First-principles data

1. HfO4Zr (#7), W substitutional on Hf adjacent to a Mg substitutional on Hf (W_Hf–Mg_Hf), polar orthorhombic phase, Hf and Zr in alternate (001) planes, charge -2, spin 1, about C1 symmetry, nucleus: O with 1 W at 2.02 Å and 2 Zr at 2.06 to 2.16 Å, 2.02 Å from the atom with the most spin: r²SCAN on HSE06 geometries nuclear quadrupole coupling constant of ¹⁷O -2.58 MHz, N↑ − N↓ in the atom's Voronoi cell 0.068 electrons
2. gaseous Zr(OH)3, name: trihydroxozirconium: binary-encounter-Bethe (BEB) theory on G0W0 levels//ωB97X-D3(BJ) (remark: not checked against measurements) maximum total EI cross section 11.6 Å², position of the maximum in the electron ionisation cross-section 82 eV
3. Cu diffusion along the coincidence interface of Ru(0001) with N-terminated wurtzite AlN(000-1), matched at 4:3 surface cells, rotated by 30°, AlN strained by 0.5% and 0.5%: RPBE (remark: the same calculation in r2SCAN missed its lab check; an idealized interface) E_seg relative to the most stable bulk Ru site (negative = bound) -0.64 eV
4. polar o-Hf0.5Zr0.5O2 co-doped on the cation sublattice with Al (6.25%) and Ta (6.25%), (001) film at 0% biaxial strain, one quasi-random Hf14Zr14Al2Ta2O64 cell, uniform polarization reversal with the polar and spacer layers swapping roles: GGA-PBEsol (remark: the same calculation in r2SCAN+rVV10 missed its lab check; real films switch at far lower fields) ideal coercive field from the steepest point of the switching energy profile, forward 20.9 MV/cm, intrinsic coercive field for backward switching, from the steepest slope of the energy path 17.2 MV/cm
5. gas-phase ligand-exchange reaction RuCl4 + SiH2I2 → RuCl3I + SiH2ClI: transition-state theory with Eckart tunneling on r²SCAN-D4//ωB97X-D3(BJ) (remark: not checked against measurements; a ground state's spin is unsure; part of the path wasn't followed, so the barrier may be higher) log10 rate constant (cm3 molecule-1 s-1, 100 °C, high-P limit) -23.1, log10 rate constant (cm3 molecule-1 s-1, 200 °C, high-P limit) -21.3, log10 rate constant (cm3 molecule-1 s-1, 300 °C, high-P limit) -20.2, log10 rate constant (cm3 molecule-1 s-1, 400 °C, high-P limit) -19.3
6. TeZn, H substitutional on Te (H_Te), charge +1, H relaxed off the site, like an interstitial beside a vacancy, no free-carrier scattering, 1e20 defects/cm³: r²SCAN + T-matrix and Boltzmann transport (remark: this method missed its lab check on dopants that give free carriers) mean phonon-defect scattering rate at 0.5 THz (mass perturbation only) 0.080 ns⁻¹, mean phonon-defect scattering rate at 1 THz (mass perturbation only) 1.3 ns⁻¹, mean phonon-defect scattering rate at 1.5 THz (mass perturbation only) 9.2 ns⁻¹, mean phonon-defect scattering rate at 2 THz (mass perturbation only) 36 ns⁻¹
7. CuAu-type As2GaIn, H interstitial adjacent to a missing In atom (H_i–V_In), In and Ga in alternate (001) planes (the real alloy is mostly random), charge -2, Cs symmetry: RPBE at r²SCAN's lattice H-As bond distance at the defect in the 64-site cell with one k-point 1.528 angstrom
8. hydroxyl-covered monoclinic HfO2(-111) with OH densities of 2.3 nm⁻² (terminal) and 2.3 nm⁻² (bridging), N atom (in C16H40N4Ta; bonded to C and Ta) of reacted Ta(NtBu)(NEt2)3 (turned into C16H40N4Ta (with H from the slab, on O)), coverage 0.57 per nm²: PBEsol ΔSCF on r²SCAN+rVV10 geometries (remark: not checked against measurements; other products may be lower) core-level N 1s binding-energy shift (relative to N bonded to C and Ta in gaseous Ta(NtBu)(NEt2)3) -0.24 eV